Computed values

1. monolayer Ga₂S₃ in the α-In₂Se₃ structure, at +4% biaxial strain, uniform polarization reversal at fixed lattice, starting with the fourfold metal below and sixfold above, s is the path length over all atoms: r2SCAN+rVV10 (remark: not checked against measurements) height of the middle anion above the metals' mean at s = 2.22 Å 0.00 Å
2. CHOH(a) → HCO(a) + H(a) on the Si-terminated (111) face of TiSi₂, Strukturbericht C54: rev-vdW-DF2 (remark: this method missed its lab check) activation barrier from the adsorbed reactant 0.53 eV
3. gaseous BH(NH2)2, name: diaminoborane: ωB97M-V without VV10//ωB97X-D3(BJ) dipole moment 1.33 D
4. amorphous SiO₂ slab with 4.1 Si-bound CH₃ groups per nm² of surface, etch step (*O)3Si(CH3) + HF(g) + HF(g) → (*O)2SiF(CH3) + *OH + HF(g) (HF breaking the Si-O back bond, with a second HF as the proton's relay), surface Si with pre-reaction bonds to O of 1.61, 1.64 and 1.66 Å and to C of 1.84 Å, of which the 1.66 Å one breaks, lateral cell area 1.45 nm²: transition-state theory on HSE06-D3(BJ)//r2SCAN+rVV10 with a ωB97M-V cluster correction (remark: r2SCAN+rVV10 missed its lab check on barriers; may include the release of crowding strain; one patch of a glass that a learned potential made; one site of one small amorphous model) log10 of the rate constant of crossing the barrier in s⁻¹ (from the adsorbed state, 25 °C) -7.1, log10 of the rate constant of crossing the barrier in s⁻¹ (from the adsorbed state, 250 °C) 0.6, log10 of the rate constant of crossing the barrier in s⁻¹ (from the adsorbed state, 600 °C) 4.5